First-principles data

| formula | case | method | remark | segregation energy referenced to the solute's lowest-energy site in bulk Rh (negative values favor segregation) [eV] |
|---|---|---|---|---|
| diffusion of O along the Rh(111)–β-Si3N4(0001) coincidence boundary | commensurate 25:3 interface supercell, rotated 30°, Si3N4 strained 2%/2% | DFT-PBEsol | the same calculation in r2SCAN missed its lab check; an idealized interface; metastable, as the host can rebuild around the defect | -2.51 |
| B diffusion along the coherent interface of Rh(111) with Ru(0001) | commensurate 1:1 supercell, rotated 0°, with Ru strained -0.6%/-0.6% | DFT-PBEsol | the same calculation in r2SCAN missed its lab check; an idealized interface | -0.07 |